BaSr3HfTiO8 (Amm2), La on Sr's site by the study of a defect (r2SCAN, against HSE06's band edges, with one trapped carrier's self-interaction removed) => defect's formation energy in mid-gap, under the growth that favours it -1.85 eV
BiInSe3 (No. 160), neutral Bi vacancy by r2SCAN+rVV10 => change of the net moment by a vacancy 0.00 μB
KNaLa2V2O8 (No. 11), He interstitial defect by DFT-r2SCAN => binding energy of one added He atom -0.48 eV, volume that one added He atom takes up 5.1 Å³, change of the cell's net moment with one He atom added 0.00 μB
Sc2InGe2 (No. 127) by DFT-r2SCAN => formation energy -0.6 eV/atom
Ni5As4S2 (No. 164), (0001) surface by DFT-r2SCAN (remark: on (0001), next to S) => barrier to splitting gaseous H2S in r2SCAN 0.73 eV, barrier to splitting adsorbed H2S in r2SCAN 0.83 eV, transition-state energy for splitting H2S in r2SCAN 0.73 eV, energy of H2S's fragments side by side in r2SCAN 0.43 eV
Ga2HfS4 (No. 156) by r2SCAN+rVV10 => magnetic moment 0.0 μB/atom
AlSi29C29N (No. 157) by DFT-HSE06 => calculated band gap 2.6 eV
Cs2Li2SeS (No. 12) by DFT-HSE06 => magnetic moment 0.0 μB/atom
Sr2LaCu2ZnSi3 (No. 63) by DFT (LDA) => formation energy -0.5 eV/atom
Cd3ZnNb4O14 (C2) by DFT-PBEsol => volume 13 Å³/atom
chalcopyrite cadmium tin arsenide, spin-paired calculation by r2SCAN+rVV10 => formation energy -0.2 eV/atom [measured: CdSnAs2 (I-42d): formation enthalpy = -0.157 eV/atom]
Mg2Ag7Ga3 (P-3m1) by DFT-r2SCAN => formation energy -0.1 eV/atom
LiHfPd (No. 107), H interstitial defect by DFT-r2SCAN => binding energy of one added H atom 0.77 eV, volume that one added H atom takes up 2.7 Å³, change of the cell's net moment with one H atom added 0.00 μB
Mg3Ti4N4 (P-3m1) by DFT-r2SCAN => formation energy -1.3 eV/atom
LiFeSiO4 (No. 62), (121) surface by DFT-r2SCAN => surface energy 1.1 J/m2
Ca2YB2N4Cl (No. 164) by DFT-r2SCAN => calculated least direct gap 3.46 eV
ScNi3Cu2 (R3m), (01-12) surface, no spin by DFT-r2SCAN => surface energy 2.1 J/m2
Mg2Cd3ZnO6 (No. 12), O vacancy by the study of a defect in HSE06 (with r2SCAN's lattice and size correction) => defect's donor level by HSE06, below the conduction-band bottom 0.38 eV, distance of the anion vacancy's deepest level from a band edge, by HSE06 0.50 eV
Ba12SrO6(O2)7 (No. 148) by DFT-r2SCAN => formation energy -2.3 eV/atom
FeCo7Al17Ge3 (No. 38) by DFT-r2SCAN => calculated band gap 0.0 eV
2H-niobium ditelluride (No. 194), (0001) surface by r2SCAN+rVV10 => surface energy 0.2 J/m2
Ca4AlSi3 (No. 44) by DFT-r2SCAN => density 2.27 g/cm³, energy above competing phases 10 meV/atom, cohesive energy 3.78 eV/atom, states at Fermi level 0.25 per eV per atom
BiIn2O2F5 (No. 36) by r2SCAN+rVV10 => shear modulus 42 GPa, Young's modulus 113 GPa
Pd4Au2Hg2Sb (Cmmm), (010) surface by DFT-r2SCAN => surface energy 0.6 J/m2